Simulation summary

Calculations on a shorted FeCAP made of (001)-oriented Pca21 Hf0.5Zr0.5O2 and Mo(110) electrodes (8 cation planes thick, ordered alloy, bcc Mo strained to fit the film, abrupt single-domain model, polarization counted from cubic fluorite, with 1/6 O removed for each outermost cation at its top interface, polarized toward the top interface) with r2SCAN+rVV10 (remark: not checked against measurements) yield a shift of the top interface's electron barrier from the stoichiometric interface's of 0.10 eV.
With LDA on r2SCAN+rVV10 geometries, we obtain for a short-circuited SrRuO3/BaTiO3/SrRuO3 (001) capacitor with a tetragonal P4mm film and RuO2-terminated electrodes (17 cation planes thick, ending in BaO, cubic perovskite SrRuO3 strained to fit the film, abrupt single-domain model, with Ca in place of all the outermost cations at its top interface, polarized away from the top interface) (remark: not checked against measurements; sensitive to spin; a band edge is near the Fermi level in r2SCAN+rVV10, so carriers may spill into the film; sensitive to spin in the reference capacitor) a shift of the top interface's electron barrier from the stoichiometric interface's of 0.02 eV.
With RPBE on r2SCAN+rVV10 geometries, we obtain for a shorted FeCAP made of (111)-oriented Pca21 Hf0.5Zr0.5O2 and Ru(0001) electrodes (6 cation planes thick, ordered alloy, hcp Ru strained to fit the film, abrupt single-domain model, polarization counted from cubic fluorite, with 1/2 O removed for each outermost cation at its top interface, polarized toward the top interface) (remark: not checked against measurements) a shift of the top interface's electron barrier from the stoichiometric interface's of -0.40 eV.
Calculations on a shorted metal-ferroelectric-metal structure of Pca2_1 Hf0.5Zr0.5O2(001) with Ti-terminated TiN(111) as top and bottom electrodes (8 cation planes thick, ordered alloy, rock-salt TiN strained to fit the film, abrupt single-domain model, polarization counted from cubic fluorite, with 1/6 O removed for each outermost cation at its top interface, polarized toward the top interface) with TASK on r2SCAN+rVV10 geometries (remark: not checked against measurements; a band edge is near the Fermi level in r2SCAN+rVV10, so carriers may spill into the film; the reference film became distorted at an interface) yield a shift of the top interface's electron barrier from the stoichiometric interface's of -0.33 eV.
Calculations on a shorted capacitor of tetragonal (P4mm) PbTiO3 (001) between Pt(001) electrodes (17 cation planes thick, ending in TiO2, fcc Pt strained to fit the film, abrupt single-domain model, with Zr in place of all the outermost cations at its top interface, polarized away from the top interface) with LDA on r2SCAN+rVV10 geometries (remark: not checked against measurements) yield a shift of the top interface's electron barrier from the stoichiometric interface's of -0.25 eV.
Calculations on a parallel-plate capacitor of wurtzite-type Al0.67Sc0.33N(0001) with both Pt(111) plates grounded (8 cation planes thick, ordered alloy with zigzag chains of the rarer cation, fcc Pt strained to fit the film, abrupt single-domain model, with 1/3 N removed for each outermost cation at its top interface, polarized away from the top interface) with PBEsol on r2SCAN+rVV10 geometries (remark: not checked against measurements) yield a shift of the top interface's electron barrier from the stoichiometric interface's of -0.21 eV.
Calculations on a shorted FeCAP made of (001)-oriented Pca21 Hf0.5Zr0.5O2 and W(110) electrodes (film thickness 8 cation layers, ordered cations, bcc W constrained to the film's in-plane lattice, abrupt junctions, one domain, P vs. cubic fluorite, top interface fully La-substituted in its last cation plane and deficient by 1/2 O per cation of that plane, P towards the substituted interface) with r2SCAN+rVV10 (remark: not checked against measurements) yield a shift of the top interface's electron barrier from the stoichiometric interface's of -0.37 eV.
With PBEsol on r2SCAN+rVV10 geometries, we obtain for a short-circuited SrRuO3/PbTiO3/SrRuO3 (001) capacitor with a tetragonal P4mm film and SrO-terminated electrodes (17 cation planes thick, ending in TiO2, cubic perovskite SrRuO3 strained to fit the film, abrupt single-domain model, with Zr in place of all the outermost cations at its top interface, polarized toward the top interface) (remark: not checked against measurements; sensitive to spin; a band edge is near the Fermi level in r2SCAN+rVV10, so carriers may spill into the film; sensitive to spin in the reference capacitor; carriers spilled into the film in r2SCAN+rVV10, so barriers and fields reflect a pinned band edge, not the interface in the reference capacitor) a shift of the top interface's electron barrier from the stoichiometric interface's of 0.15 eV.
With r2SCAN+rVV10, we obtain for a shorted capacitor of wurtzite Al0.67Sc0.33N (0001) between Ti-ended TiN(111) electrodes (8 cation planes thick, ordered alloy with zigzag chains of the rarer cation, rock-salt TiN strained to fit the film, abrupt single-domain model, with 2/3 N added for each outermost cation at its top interface, polarized toward the top interface) (remark: not checked against measurements; the electrode is strained by up to 5.6%) a shift of the top interface's electron barrier from the stoichiometric interface's of -0.02 eV.
With r2SCAN+rVV10, we obtain for a shorted capacitor of wurtzite Al0.67Sc0.33N (0001) between Al(111) electrodes (8 cation planes thick, ordered alloy with zigzag chains of the rarer cation, fcc Al strained to fit the film, abrupt single-domain model, with 1/3 O added for each outermost cation at its top interface, polarized away from the top interface) (remark: not checked against measurements; an electrode reconstructed; an electrode reconstructed in the reference capacitor) a shift of the top interface's electron barrier from the stoichiometric interface's of 0.94 eV.